According to r2SCAN, A15 Nb3Pt (Pm-3n, no. 223) ((110) plane strained biaxially by -2%) has a theoretical band-gap energy of 0.00 eV. Experiment gives unstrained Nb3Pt (A15, Pm-3n) a band gap of 0 eV (a metal, no gap).
At the r2SCAN level, Sr2Mo2CP2 (C2/m, no. 12) shows an average distance from the Mo site to its first coordination shell of 1.968 Å.
At the r2SCAN level, the La-Ag-Li-Zn compound La10Ag8LiZn (I4/mmm, no. 139) shows a mass density of 6.955 g/cm^3, a mean nearest-neighbor separation of 3.293 Å, a lattice parameter along the a axis of 5.396 Å, a c of 38.12 Å and a ⟨d⟩ from the Li site to its 8 NNs of 3.306 Å.
At the HSE06 level, GdBi2O4Cl (P4/mmm, no. 123) (biaxially strained by -3% in the (001) plane, cell otherwise fixed) shows a maximum local spin moment of 6.888 μ_B, a ΔE vs. the undeformed cell of 26.93 meV atom⁻¹ and a mean in-plane stress (negative in compression) of -9.007 GPa.